Simulation summary

Sc-Zr-Cu compound ScZr<sub>4</sub>Cu (#123), (110) surface plane, 8.9 Å film; PBEsol; surface energy: 1.63 J/m2
Ti4Mo (P21/m), (010) surface, 4.4 Å film; EAM (force field) (remark: doubtful); surface energy: 1.47 J/m2
Pd-Ag compound PdAg<sub>5</sub> (#65), (100) surface plane, 8.1 Å film; PET-OMAD-S (machine-learned potential); surface energy: 1.24 J/m2
La-Ag-Zn compound La<sub>3</sub>Ag<sub>2</sub>Zn (#123), (110) surface plane, 10.6 Å film; r2SCAN; surface energy: 0.84 J/m2
Mg-Sc-Zn-In compound MgScZnIn (#216), (110) surface plane, 12.0 Å film; PBEsol; surface energy: 0.97 J/m2
Mg-Sc-Zr compound MgSc<sub>4</sub>Zr (#123), (110) surface plane, 11.3 Å film; HSE06 (remark: doubtful: it includes the strain energy of another functional's geometry); surface energy: 1.17 J/m2
AlAsGaSb(100) surface (#25), 14.6 Å film; HISS (remark: doubtful: it includes the strain energy of another functional's geometry); surface energy: 0.71 J/m2
GeO<sub>8</sub>TiZr<sub>2</sub>(100) surface (#65), 9.9 Å film; HSE06; surface energy: 1.00 J/m2
KCrS2 (P-3m1), (10-10) surface, 6.2 Å film; r2SCAN; surface energy: 0.55 J/m2
CuSn<sub>2</sub>GaO<sub>4</sub> (copper tin gallium oxide) (#12), (100) surface plane, 5.6 Å film; HSE06; surface energy: 0.18 J/m2
CdSe (cadmium selenide) (#59), (100) surface plane, 4.3 Å film; r²SCAN+SOC (remark: doubtful: it includes the strain energy of another functional's geometry); surface energy: 0.28 J/m2
NbNiGe (niobium nickel germanide) (#62), (010) surface plane, 7.5 Å film; SG4 (remark: doubtful: it includes the strain energy of another functional's geometry); surface energy: 2.65 J/m2
K<sub>2</sub>AuAgO<sub>4</sub> (potassium gold silver oxide) (#38), (010) surface plane, 4.3 Å film; PBEsol; surface energy: 0.17 J/m2
NiAuSnSb (nickel gold tin antimonide) (#156), (11-20) surface plane, 10.3 Å film; LDA (remark: doubtful: it includes the strain energy of another functional's geometry); surface energy: 1.14 J/m2
SrZnSn2 (P21/m), (010) surface, 6.8 Å film; r2SCAN (remark: doubtful: the reference from which the result counts may be unsound); surface energy: 0.65 J/m2
Pt-Pd-Au compound PtPd<sub>6</sub>Au<sub>2</sub> (#12), (100) surface plane, 4.2 Å film; LDA (remark: doubtful: it includes the strain energy of another functional's geometry); surface energy: 2.21 J/m2